Computed values

Task: estimate the ωB97M-V/SMD//B3LYP-D4 result for the third transition state in the aqueous cleavage of the Ge-N bond of Ge(OH)3-NHGe(OH)3 (a cluster model of the oxidised surface of a nitride of Ge) by HF2⁻ (3 further explicit waters, etchant at 1 mol/L, associative path; at this point: Ge-N breaks).
Answer: Ge-N Wiberg bond order (bond to the leaving group) 0.07, intrinsic atomic orbital charge on the central Ge 1.81 e and intrinsic atomic orbital charge on the leaving N -0.97 e